## lanthanum-doped ZrO2, antipolar orthorhombic phase (Pbca), 12.5% of cation sites doped, 3.12% of oxygen sites vacant as compensation, coherent with the (111) plane of the polar phase at +2% biaxial strain, in its own most stable orientation, one SQS supercell (Zr28La4O62)
GGA-PBEsol results
remark: not checked against measurements
smallest pseudocubic lattice constant: 5.162 Å
intermediate pseudocubic lattice parameter: 5.198 Å
largest pseudocubic lattice parameter: 5.292 Å

## polar Pca2₁ Hf0.5Zr0.5O2 containing Ba on 3.12% of cation sites together with compensating O-site vacancies on 1.56% of O sites, coherent with the (001) plane of the polar phase at +3% biaxial strain, in its own most stable orientation, one SQS supercell (Zr16Hf15BaO63)
DFT-LDA results
remark: not checked against measurements
smallest pseudocubic lattice constant: 4.904 Å
intermediate pseudocubic lattice parameter: 5.149 Å
largest pseudocubic lattice parameter: 5.374 Å

## Hf0.5Zr0.5O2 in the antipolar Pbca structure, dual-substituted on the cation sublattice with 9.38% La and 9.38% P, zero stress, one Hf13Zr13La3P3O64 special quasirandom structure (SQS)
DFT-LDA results
remark: not checked against measurements
smallest pseudocubic lattice constant: 5.044 Å
intermediate pseudocubic lattice parameter: 5.068 Å
largest pseudocubic lattice parameter: 5.264 Å

## tetragonal (P42/nmc) HfO2 with Al on 6.25% of the cation sites and Mo on 3.12% of the cation sites, stress-free, one quasi-random Hf29Al2MoO64 cell
GGA-PBEsol results
remark: not checked against measurements; the tetragonal cell is distorted, and is tetragonal only on average
smallest pseudocubic lattice constant: 5.036 Å
intermediate pseudocubic lattice parameter: 5.060 Å
largest pseudocubic lattice parameter: 5.224 Å

## t-HfO2 (space group P42/nmc) with 6.25% of the anion sites occupied by S, variable-cell relaxation to zero stress, Hf32O60S4 supercell
GGA-PBEsol results
remark: not checked against measurements; the tetragonal cell is distorted, and is tetragonal only on average
smallest pseudocubic lattice constant: 5.135 Å
intermediate pseudocubic lattice parameter: 5.143 Å
largest pseudocubic lattice parameter: 5.274 Å

## yttrium-doped HfO2, antipolar orthorhombic phase (Pbca), 6.25% of cation sites doped, 1.56% of oxygen sites vacant as compensation, coherent with the (111) plane of the polar phase at +3% biaxial strain, in its own most stable orientation, one SQS supercell (Hf30Y2O63)
DFT-LDA results
remark: not checked against measurements
smallest pseudocubic lattice constant: 5.070 Å
intermediate pseudocubic lattice parameter: 5.078 Å
largest pseudocubic lattice parameter: 5.234 Å

## polar Pca2₁ Hf0.5Zr0.5O2 containing Sc on 12.5% of cation sites together with compensating O-site vacancies on 3.12% of O sites, coherent with the (111) plane of the polar phase at +2% biaxial strain, in its own most stable orientation, one SQS supercell (Hf14Zr14Sc4O62)
r²SCAN results
remark: not checked against measurements; the best-oriented polar phase is strongly distorted
smallest pseudocubic lattice constant: 5.096 Å
intermediate pseudocubic lattice parameter: 5.125 Å
largest pseudocubic lattice parameter: 5.277 Å

## ZrO2 in the antipolar Pbca structure, dual-substituted on the cation sublattice with 3.12% Zn and 3.12% W, zero stress, one Zr30ZnWO64 special quasirandom structure (SQS)
r2SCAN+rVV10 results
remark: not checked against measurements
smallest pseudocubic lattice constant: 5.024 Å
intermediate pseudocubic lattice parameter: 5.077 Å
largest pseudocubic lattice parameter: 5.247 Å

## La/H co-substituted tetragonal ZrO2 of space group P42/nmc, with La on 3.12% of cation sites and H on 1.56% of anion sites, zero stress, one Zr31LaO63H special quasirandom structure (SQS)
r²SCAN results
remark: not checked against measurements
smallest pseudocubic lattice constant: 5.111 Å
intermediate pseudocubic lattice parameter: 5.111 Å
largest pseudocubic lattice parameter: 5.246 Å

## erbium-doped ZrO2, antipolar orthorhombic phase (Pbca), 6.25% of cation sites doped, 1.56% of oxygen sites vacant as compensation, coherent with the (111) plane of the polar phase at -2% biaxial strain, in its own most stable orientation, one SQS supercell (Zr30Er2O63)
r²SCAN results
remark: not checked against measurements
smallest pseudocubic lattice constant: 5.026 Å
intermediate pseudocubic lattice parameter: 5.092 Å
largest pseudocubic lattice parameter: 5.243 Å

## (Ca, W) co-doped monoclinic ZrO2 (P21/c) with 3.12% Ca and 3.12% W on the cation sites, zero stress, one Zr30CaWO64 special quasirandom structure (SQS)
GGA-PBEsol results
remark: not checked against measurements
smallest pseudocubic lattice constant: 5.131 Å
intermediate pseudocubic lattice parameter: 5.213 Å
largest pseudocubic lattice parameter: 5.291 Å

## ZrO2 in the antipolar Pbca structure, dual-substituted on the cation sublattice with 3.12% La and 3.12% V, zero stress, one Zr30LaVO64 special quasirandom structure (SQS)
r2SCAN+rVV10 results
remark: not checked against measurements
smallest pseudocubic lattice constant: 5.042 Å
intermediate pseudocubic lattice parameter: 5.095 Å
largest pseudocubic lattice parameter: 5.265 Å

## (Y, P) co-doped monoclinic HfO2 (P21/c) with 6.25% Y and 6.25% P on the cation sites, zero stress, one Hf28Y2P2O64 special quasirandom structure (SQS)
DFT-LDA results
remark: not checked against measurements
smallest pseudocubic lattice constant: 5.093 Å
intermediate pseudocubic lattice parameter: 5.119 Å
largest pseudocubic lattice parameter: 5.290 Å

## t-phase HfO2 (P42/nmc) doped with 12.5% La on the cation sublattice and charge-balanced by 3.12% O-site vacancies, the dopants filling neighbouring cation planes successively along the polar phase's a axis, variable-cell relaxation to zero stress, Hf28La4O62 supercell
HSE results
remark: not checked against measurements; the tetragonal cell is distorted, and is tetragonal only on average
smallest pseudocubic lattice constant: 5.133 Å
intermediate pseudocubic lattice parameter: 5.181 Å
largest pseudocubic lattice parameter: 5.201 Å

## tetragonal polymorph of Hf0.5Zr0.5O2 (P42/nmc) with 6.25% of its cation sites taken by Ge and 6.25% by Ce, zero stress, one Hf14Zr14Ge2Ce2O64 special quasirandom structure (SQS)
GGA-PBEsol results
remark: not checked against measurements
smallest pseudocubic lattice constant: 5.079 Å
intermediate pseudocubic lattice parameter: 5.111 Å
largest pseudocubic lattice parameter: 5.114 Å

## antipolar Pbca phase of Hf0.5Zr0.5O2 with 3.12% cation-site Al and 1.56% anion-site H substitution, zero stress, one Zr16Hf15AlO63H special quasirandom structure (SQS)
r²SCAN results
remark: not checked against measurements
smallest pseudocubic lattice constant: 5.017 Å
intermediate pseudocubic lattice parameter: 5.064 Å
largest pseudocubic lattice parameter: 5.234 Å